Calculated properties

When the 189Os Mössbauer resonance in Y4OsCl4 (space group C2/c) is calculated with r2SCAN+rVV10, the Os quadrupole coupling constant is 10.90 mm/s, the main component Vzz of the EFG tensor at Os is 15.3 ×10²¹ V/m² and the η of the EFG at Os is 0.13.
We ran r2SCAN meta-GGA on the 121Sb Mössbauer spectrum of Mg14CoSb (space group P-6m2) and found that its Sb quadrupole coupling constant is -3.00 mm/s, its main component Vzz of the EFG tensor at Sb is 6.85 ×10²¹ V/m² and its η of the EFG at Sb is 0.01.
When the 189Os Mössbauer resonance in RaOs2F12 (space group P-1) is calculated with r2SCAN+rVV10, the Os quadrupole coupling constant is -1.69 mm/s, the main component Vzz of the EFG tensor at Os is -2.37 ×10²¹ V/m² and the η of the EFG at Os is 0.75.
When the 189Os Mössbauer resonance in SrMgOsO6 (space group P312) is calculated with r2SCAN meta-GGA, the Os quadrupole coupling constant is -0.54 mm/s, the main component Vzz of the EFG tensor at Os is -0.76 ×10²¹ V/m² and the η of the EFG at Os is 0.00.
When the 189Os Mössbauer resonance in Cd2UOsO8 (space group Cmmm) is calculated with r2SCAN meta-GGA, the Os quadrupole coupling constant is 4.80 mm/s, the main component Vzz of the EFG tensor at Os is 6.74 ×10²¹ V/m² and the η of the EFG at Os is 0.51.
When the 189Os Mössbauer spectrum of NdOs2B2 (space group Fddd) is calculated with r2SCAN meta-GGA, the Os quadrupole coupling constant is 24.26 mm/s, the main component Vzz of the EFG tensor at Os is 34.1 ×10²¹ V/m² and the η of the EFG at Os is 0.53.
When the 189Os Mössbauer spectrum of orthorhombic OsB2 (space group Pmmn) is calculated with r2SCAN meta-GGA, the Os quadrupole coupling constant is -6.48 mm/s, the main component Vzz of the EFG tensor at Os is -9.10 ×10²¹ V/m² and the η of the EFG at Os is 0.94.
When the 189Os Mössbauer resonance in NaCa3OsO6 (space group R-3c) is calculated with r2SCAN meta-GGA, the Os quadrupole coupling constant is 1.50 mm/s, the main component Vzz of the EFG tensor at Os is 2.11 ×10²¹ V/m² and the η of the EFG at Os is 0.00.
We ran r2SCAN meta-GGA on the 189Os Mössbauer resonance in RuOsSb4 (space group P2/m) and found that its Os quadrupole coupling constant is 24.71 mm/s, its main component Vzz of the EFG tensor at Os is 34.7 ×10²¹ V/m² and its η of the EFG at Os is 0.64.
We ran r2SCAN meta-GGA on the 189Os Mössbauer resonance in Na2Tl3OsO6 (space group C2/m) and found that its Os quadrupole coupling constant is 7.62 mm/s, its main component Vzz of the EFG tensor at Os is 10.7 ×10²¹ V/m² and its η of the EFG at Os is 0.92.
We ran r2SCAN meta-GGA on the 121Sb Mössbauer resonance in La5Ni2Sb (space group I4/mcm) and found that its Sb quadrupole coupling constant is 0.92 mm/s, its main component Vzz of the EFG tensor at Sb is -2.11 ×10²¹ V/m² and its η of the EFG at Sb is 0.00.
When the 189Os Mössbauer resonance in Tl2OsBr6 (space group I4/mmm) is calculated with r2SCAN+rVV10, the Os quadrupole coupling constant is 23.38 mm/s, the main component Vzz of the EFG tensor at Os is 32.8 ×10²¹ V/m² and the η of the EFG at Os is 0.00.
When the 189Os Mössbauer spectrum of KOs2O8 (space group P-1) is calculated with r2SCAN+rVV10, the Os quadrupole coupling constant is -6.20 mm/s, the main component Vzz of the EFG tensor at Os is -8.70 ×10²¹ V/m² and the η of the EFG at Os is 0.36.
When the 189Os Mössbauer spectrum of Ca2Os2I (space group P63/mmc) is calculated with r2SCAN+rVV10, the Os quadrupole coupling constant is 6.18 mm/s, the main component Vzz of the EFG tensor at Os is 8.67 ×10²¹ V/m² and the η of the EFG at Os is 0.00.
When the 189Os Mössbauer spectrum of Fr4OsO4 (space group I4/m) is calculated with r2SCAN+rVV10, the Os quadrupole coupling constant is 21.27 mm/s, the main component Vzz of the EFG tensor at Os is 29.9 ×10²¹ V/m² and the η of the EFG at Os is 0.00.
We ran r2SCAN meta-GGA on the 189Os Mössbauer resonance in KPb2OsO6 (space group P2_1/c) and found that its Os quadrupole coupling constant is 4.16 mm/s, its main component Vzz of the EFG tensor at Os is 5.85 ×10²¹ V/m² and its η of the EFG at Os is 0.59.
When the 189Os Mössbauer resonance in Na2Ag3OsO6 (space group C2/m) is calculated with r2SCAN meta-GGA, the Os quadrupole coupling constant is -20.55 mm/s, the main component Vzz of the EFG tensor at Os is -28.9 ×10²¹ V/m² and the η of the EFG at Os is 0.17.
When the 189Os Mössbauer spectrum of Li2Ac3OsO9 (space group P-3m1) is calculated with r2SCAN meta-GGA, the Os quadrupole coupling constant is -1.46 mm/s, the main component Vzz of the EFG tensor at Os is -2.05 ×10²¹ V/m² and the η of the EFG at Os is 0.00.
When the 121Sb Mössbauer resonance in Nd2Sb (space group I4/mmm) is calculated with r2SCAN+rVV10, the Sb quadrupole coupling constant is -0.17 mm/s, the main component Vzz of the EFG tensor at Sb is 0.39 ×10²¹ V/m² and the η of the EFG at Sb is 0.00.
When the 99Ru Mössbauer resonance in La2FeRuAs2O2 (space group P-4m2) is calculated with r2SCAN meta-GGA, the Ru quadrupole coupling constant is 0.18 mm/s and the main component Vzz of the EFG tensor at Ru is 2.29 ×10²¹ V/m².
We ran r2SCAN meta-GGA on the 189Os Mössbauer resonance in Th2OsPt3Si4 (space group P-4m2) and found that its Os quadrupole coupling constant is -22.01 mm/s, its main component Vzz of the EFG tensor at Os is -30.9 ×10²¹ V/m² and its η of the EFG at Os is 0.00.
When the 189Os Mössbauer spectrum of K2OsCdH6 (space group P-3m1) is calculated with r2SCAN meta-GGA, the Os quadrupole coupling constant is 13.19 mm/s, the main component Vzz of the EFG tensor at Os is 18.5 ×10²¹ V/m² and the η of the EFG at Os is 0.00.
When the 189Os Mössbauer spectrum of Sr2CoOsO6 (space group P-1) is calculated with r2SCAN meta-GGA, the Os quadrupole coupling constant is -8.74 mm/s, the main component Vzz of the EFG tensor at Os is -12.3 ×10²¹ V/m² and the η of the EFG at Os is 0.64.
When the 121Sb Mössbauer resonance in NaSn3SbTe5 (space group R3m) is calculated with r2SCAN+rVV10, the Sb quadrupole coupling constant is -0.04 mm/s, the main component Vzz of the EFG tensor at Sb is 0.091 ×10²¹ V/m² and the η of the EFG at Sb is 0.00.
When the 189Os Mössbauer resonance in RaOsO3 (space group P6_3/mmc) is calculated with r2SCAN meta-GGA, the Os quadrupole coupling constant is 11.33 mm/s, the main component Vzz of the EFG tensor at Os is 15.9 ×10²¹ V/m² and the η of the EFG at Os is 0.00.
When the 189Os Mössbauer resonance in SrOsO4 (space group Pbcm) is calculated with r2SCAN meta-GGA, the Os quadrupole coupling constant is -31.57 mm/s, the main component Vzz of the EFG tensor at Os is -44.3 ×10²¹ V/m² and the η of the EFG at Os is 0.71.